Computed values

[transition-state theory on rev-vdW-DF2//r²SCAN+rVV10] bare C54 TiSi2(001) surface, butanal adsorbed, 1.57 nm² supercell, gas pressure 10 Pa (remark: not checked against measurements; the adsorbed molecule has a nearly broken bond; the slab has a lower form): log10 of the equilibrium fractional coverage by the intact molecule at 250 °C, ignoring reactions = 0.0
[RPBE//rev-vdW-DF2] CF* → C* + F* on Cu(111) (remark: not checked against measurements): reaction energy at infinite separation of the adsorbed species = 0.87 eV
[r²SCAN with HSE06 band edges] zinc-blende gallium arsenide, Nb(Ga) center (remark: spin-orbit coupling matters here, and is left out; less sure for a partly filled d or f shell): donor level (0/+) above Ev = 0.29 eV, donor level (0/+) below Ec = 1.06 eV
[r²SCAN+rVV10] monoclinic (P21/c) Hf0.5Zr0.5O2 with In on 12.5% of the cation sites and Ta on 12.5% of the cation sites, stress-free, one quasi-random Hf12Zr12In4Ta4O64 cell (remark: not checked against measurements): mean optical dielectric constant = 4.80
[LAK on r²SCAN geometries] low-density a-InGaZnO4 model with ρ = 4.75 g·cm⁻³, O atom (bonded to 2 Ga and 1 Zn; 3.44 Å from the defect) at interstitial H (charge -1; as H on metal; nearest metals In at 1.7 Å, Zn at 3.2 Å, Ga at 3.4 Å, Ga at 3.7 Å and Zn at 3.8 Å) (remark: such values missed their lab check; a learned potential made the glass; usually not the lowest form at this charge): ¹⁷O quadrupolar coupling constant C_Q = 4.19 MHz
[r²SCAN+rVV10] clean W(110) surface, C atom (in CH3; bonded to 3 H, and to 3 W of the surface; one of 2 alike) of reacted AlMe3 (split into CH3Al (on W) and 2 × CH3 (on W)), at a coverage of 0.88/nm² (remark: other products may be lower): shortest C-H bond distance = 1.11 angstrom, longest C–H bond = 1.13 angstrom, min. C-W bond length (to surface) = 2.24 angstrom, maximum C–W bond distance to the substrate = 2.47 angstrom, height h above the top non-H atom of the adsorbate-free slab = 1.7 angstrom
[r²SCAN+rVV10] InMe3 adsorbed on bare bixbyite Y2O3(111), adsorbed as the whole molecule, 0.52 per square nanometre: net Bader charge of the adsorbate = -0.12 e, VL shift upon adsorption = 0.07 eV
[scalar-relativistic PBE0] Ca + Hf system (two neutral atoms in free space), lowest unrestricted SCF solution located (remark: unlike r2SCAN's): Nα − Nβ at R = 1.1 Å = 4, Nα − Nβ at R = 2 Å = 0.00